Within r2SCAN meta-GGA, an O atom (bonded to 1 In, 1 Ga and 2 Zn; 3.81 Å from the defect) at interstitial H (charge +1; as a hydroxyl; nearest metals Ga at 2.5 Å, Zn at 2.5 Å, Zn at 2.7 Å, Ga at 2.8 Å and Ga at 3.0 Å) in a-InGaZnO$_{4}$ (remark: not checked against measurements; a learned potential made the glass; includes a lasting rearrangement of the glass; without the cell's charged background, about 0.2 eV higher per unit of positive charge; with the core hole its sign may differ) is found to have an initial-state O 1s binding-energy shift (relative to its element's mean in the defect-free film) of 0.03 eV and an initial-state O 1s binding-energy shift (relative to the same atom without the defect) of 0.12 eV.